Calculations on the recoil ejection of H from the surface of Si(100)-(2×1), with one H on each dimer atom, then modified (added HCl: 2.5 per nm²) (kick along the outward normal to the H atom, which has 1 H-Si bond to the surface and lies 0.32 Å below the highest atom, 1.18 nm² cell at 0 K, one trajectory after a recoil of 4.171 eV) with r2SCAN molecular dynamics yield a rise of the H (at 1.96 fs) of 0.54 Å, a rise of the H (at 4.27 fs) of 1.06 Å, a rise of the H (at 7.42 fs) of 1.55 Å, a rise of the H (at 11.76 fs) of 2.00 Å and a rise of the H (at 19.39 fs) of 2.57 Å.